LDA on r²SCAN+rVV10 geometries predicts that a vacuum-separated Hf0.5Zr0.5O2 (001) slab containing 6 cation planes and constructed from the antipolar orthorhombic structure (space group Pbca) (hkl for a, b, c = 10.0, 5.2, 5.1 Å, Hf and Zr on alternating planes, no adsorbates, 2 Gd_Hf and 1 V_O in each 53 Å² surface cell, dopants in cation layer 1) (remark: the same calculation in r2SCAN+rVV10 missed its lab check; includes a lasting rearrangement of the host; the doped film is only metastable with the dopants in the middle; includes a rearrangement of a face with the dopants in the middle) has a segregation energy from the film's middle (negative if favorable) of -0.713 eV per Gd.